Computed values

r²SCAN+rVV10 on rescaled r²SCAN geometries run on ditungsten carbide (W₂C) in P3̄1m, O interstitial defect (Oᵢ), p(H₂O) = p(H₂) = 1 bar, assuming no compound formation (remark: not checked against measurements) finished: log10 of the oxygen solubility (atoms per host atom) at 100 °C = -25.7, log10 of the oxygen solubility (atoms per host atom) at 400 °C = -15.4, log10 of the oxygen solubility (atoms per host atom) at 800 °C = -10.4